Calculated properties

Ta3Sn in Pm-3n, Mo substituting for Sn, 1 in 8 / GAM / density of electronic states g(E) within roughly 0.4 eV on either side of the Fermi level: 0.909 states/eV per atom
triclinic La$_{6}$GeP$_{2}$Te$_{3}$ in P$\bar{1}$ / HSE06 / density of electronic states g(E) within roughly 0.4 eV on either side of the Fermi level: 0.314 states/eV per atom
tetragonal HfZr$_{2}$Zn$_{3}$ in P4/mmm, neutral interstitial O, 24-atom cell, from the pure elements / LDA (remark: doubtful: it includes the strain energy of another functional's geometry) / formation enthalpy: -4.39 eV
hexagonal ordered Ta$_{0.6}$Nb$_{0.4}$N in P$\bar{6}$m2, neutral Nb vacancy, 40-atom cell / r²SCAN / average outward movement of the atoms coordinating the defect site: 0.074 angstrom / largest displacement magnitude among host-lattice atoms: 0.156 angstrom
Ga5P2As2Sb in C2 / r²SCAN (remark: without LO-TO splitting) / highest phonon wavenumber at q = 0 (without LO–TO splitting): 359 cm-1
tetragonal HfCoAl$_{5}$ in P4/mmm, neutral Co vacancy, 28-atom cell, from the pure elements / HSE06 (remark: doubtful: it includes the strain energy of another functional's geometry) / formation enthalpy: 1.90 eV
monoclinic PtSeTe in P2$_{1}$/m, (010) surface plane, 9.8 Å film / HSE06 / density of electronic states g(E) within roughly 0.2 eV on either side of the Fermi level: 0.246 states/eV per atom
monoclinic LaTl$_{5}$S$_{4}$ in C2/m / PET-OMat-S (machine-learned potential) (remark: without LO-TO splitting) / highest phonon wavenumber at q = 0 (without LO–TO splitting): 243 cm-1
Ir2AuZn3 in P4/mmm, Mg substituting for Zn (next to 4 Au, 4 Ir and 6 Zn), 1 in 12 / optB88-vdW / density of electronic states g(E) within roughly 0.4 eV on either side of the Fermi level: 0.350 states/eV per atom
orthorhombic ZrIBr$_{2}$ in Cmcm / r2SCAN+D3(BJ) / formation enthalpy: -1.66 eV/atom
KTlCl2 in R3m / LDA / electron effective mass m*: 0.44 mₑ
Hf3Te2 in I4/mmm, sheet, 2 layers / r2SCAN+rVV10 / work function φ: 4.06 eV
pyrochlore La$_{2}$Ir$_{2}$O$_{7}$ / r2SCAN+D3(BJ) / density of electronic states g(E) within roughly 0.4 eV on either side of the Fermi level: 0.397 states/eV per atom
cubic K$_{3}$MoSe$_{4}$ in I$\bar{4}$3m / PBEsol / density of electronic states g(E) within roughly 0.4 eV on either side of the Fermi level: 0.432 states/eV per atom / spin polarization near E$_{F}$: 35.81 % / largest atomic spin magnetic moment: 0.626 μ_B
trigonal Ca$_{3}$ZnAl$_{3}$Sn$_{2}$ in P31m, neutral Al vacancy, 27-atom cell, from the pure elements / LDA (remark: doubtful: it includes the strain energy of another functional's geometry) / formation enthalpy: 1.06 eV
L10 CoNi in P4/mmm / LDA / net magnetization: 1.12 μB/atom; vs experimental value: Co0.5Ni0.5 (alloy, fcc, Fm-3m): saturation moment per atom = 1.173 μB (298 K)
A-type Y$_{2}$O$_{3}$, Mn atom occupying an Y lattice site, 1 in 12 / HSE06 / theoretical gap between the highest occupied and lowest unoccupied levels: 2.524 eV / total spin moment per cell: 4 μ_B / largest atomic spin magnetic moment: 3.727 μ_B
RhPtPd$_{4}$, (001)-oriented film, about 13 Å thick (on the ordered crystal's own axes), with Ag for the outermost Pd / PBEsol / spin polarization near E$_{F}$: -3.82 %
Sr6AgIn in Fmmm / optPBE-vdW / density of electronic states g(E) within roughly 0.4 eV on either side of the Fermi level: 0.991 states/eV per atom
monoclinic La$_{3}$Al$_{2}$Ge$_{4}$ in C2/m / r²SCAN / volumetric mass density: 6.037 g/cm3 / average distance from each atom to its closest neighbor: 2.739 angstrom / unit-cell edge length a: 11.73 angstrom / lattice parameter b: 4.278 angstrom / c-axis lattice parameter: 8.980 angstrom / angle between the a and c axes of the conventional cell: 111.7 °
hexagonal U$_{3}$O$_{8}$ / r²SCAN / largest atomic spin magnetic moment: 0.744 μ_B
tetragonal LaPtPdAl$_{2}$ in P4/nmm / PET-MAD-S 1.6 (machine-learned potential) / formation enthalpy: -1.10 eV/atom
rhombohedral MgCd$_{2}$Zn$_{4}$Te$_{7}$ in R3m, neutral Mg antisite on the Zn site (site 4 of 4), 42-atom cell, from the pure elements / PBEsol / formation enthalpy: -0.86 eV
WSTe, I substituting for S in a sheet, 1 in 12 / r²SCAN / unit-cell edge length a: 3.389 angstrom / lattice parameter b: 5.877 angstrom / thickness between the outermost atoms: 3.845 angstrom / average distance from the dopant site to its 3 nearest neighbors: 2.789 angstrom / per-atom area change ΔA/A$_{0}$: 1.969 %